When RuS₂ (P4₂/mnm, No. 136) is calculated with hybrid DFT (HSE06), the calculated bandgap energy is 0.00 eV. When RuS2 (Pa-3) is measured, the band gap is 1.4 eV.

We ran HSE06+D3 on C₆H₇NSe₃ (P2₁/m, No. 11) and found that its calculated bandgap energy is 1.76 eV.

We ran DFT (r2SCAN) on Al₇P₆Sb (Cm, No. 8) (at 1 GPa) and found that its calculated bandgap energy is 0.83 eV.

When PbZnCdO₄ (P2/m, No. 10) is calculated with hybrid DFT (HSE06), the calculated bandgap energy is 1.32 eV.